Compound	Symmetry	Case	Method	Cell volume per atom [A^3/atom]
Ca<sub>4</sub>S<sub>3</sub>Se	P4/mmm, #123	at a pressure of 1 GPa	HSE06 hybrid DFT	23.5
As<sub>2</sub>CoPd<sub>2</sub>Rh	P-4m2, #115	-	DFT (PBEsol)	14.3